Calculated properties

Task: estimate the r2SCAN+rVV10 result for Ag1 Au1 I2 (Ibam).
Answer: net moment 0.00 μB/atom

Task: estimate the r2SCAN+rVV10 result for Ga1 In1 Te5 (I-4).
Answer: net moment 0.00 μB/atom

Task: estimate the r2SCAN result for Al4 La1 Sr1 (Pmma).
Answer: net moment 0.14 μB/atom

Q: What does PBE give for Co1 Ga2 Ge1 Ni1 (P3m1)?
A: The net moment is 0.00 μB/atom.

Q: What does r2SCAN+rVV10 give for chalcopyrite InGaP2?
A: The net moment is 0.00 μB/atom.

Task: estimate the r2SCAN+rVV10 result for Li3 Nb1 Se4 (P-43m).
Answer: net moment 0.00 μB/atom

Q: What does r2SCAN give for Fe6 P2 Si1 (P-62m)?
A: The net moment is 1.37 μB/atom.

Q: What does r2SCAN give for As1 S2 Zr2 (R-3m)?
A: The net moment is 0.00 μB/atom.

Task: estimate the r2SCAN result for Al2 C3 Si1 Sr1 (P42/mmc).
Answer: net moment 0.00 μB/atom

Task: estimate the vdW-DF-cx result for Br1 Rh1 Te1 (P-3m1).
Answer: net moment 0.00 μB/atom

Task: estimate the r2SCAN+rVV10 result for rubidium chloride (Pm-3m).
Answer: net moment 0.00 μB/atom

Q: What does r2SCAN give for Ge1 Ni1 Sn1 (R-3m)?
A: The net moment is 0.00 μB/atom.

Q: What does r2SCAN+rVV10 give for Cs2 Cu1 I3 (Cmcm)?
A: The net moment is 0.00 μB/atom.

Q: What does r2SCAN give for Ir1 Si3 Sm1 (I4mm) (remark: 4f moments left out)?
A: The net moment is 0.00 μB/atom.

Q: What does r2SCAN give for TaPt5Si (P4/nmm)?
A: The net moment is 0.00 μB/atom.

Q: What does r2SCAN+rVV10 give for Os1 Sc2 Zn1 (Fm-3m)?
A: The net moment is 0.00 μB/atom.

Task: estimate the r2SCAN result for F6 In1 Li1 Mg1 (P312).
Answer: net moment 0.00 μB/atom

Task: estimate the r2SCAN result for Bi2 Pb2 Te5 (P-3m1).
Answer: net moment 0.00 μB/atom

Q: What does r2SCAN give for In5 Ir2 Zr4 (P2/m)?
A: The net moment is 0.00 μB/atom.

Q: What does r2SCAN give for Re2RuOs2 (P63/mmc)?
A: The net moment is 0.00 μB/atom.

Task: estimate the r2SCAN result for palladium disulfide (Pnnm).
Answer: net moment 0.00 μB/atom

Q: What does r2SCAN+rVV10 give for I1 N1 Zn2 (Pnma)?
A: The net moment is 0.00 μB/atom.

Q: What does vdW-DF3-opt2 give for La2PCl2 (R-3m)?
A: The net moment is 0.00 μB/atom.

Task: estimate the r2SCAN result for Ag1 Li1 O1 (I4/mmm).
Answer: net moment 0.00 μB/atom

Q: What does r2SCAN give for C1 F2 La3 N1 (P21/m)?
A: The net moment is 0.00 μB/atom.

Task: estimate the r2SCAN+rVV10 result for K6CuAsO2 (C2/m).
Answer: net moment 0.00 μB/atom

Task: estimate the r2SCAN+D4 result for AlOBr (Pmmn).
Answer: net moment 0.00 μB/atom

Q: What does r2SCAN give for Al13 Hf2 Ti5 (Pmmm)?
A: The net moment is 0.00 μB/atom.

Q: What does r2SCAN give for Be1 Cd4 Te5 (Imm2)?
A: The net moment is 0.00 μB/atom.

Q: What does r2SCAN+rVV10 give for Ba2Pd2BBr2 (I4/mmm)?
A: The net moment is 0.00 μB/atom.

Task: estimate the r2SCAN result for CsBa3Pb2F11 (Cm).
Answer: net moment 0.00 μB/atom

Task: estimate the r2SCAN result for B2 MgTl (Pm-3m).
Answer: net moment 0.00 μB/atom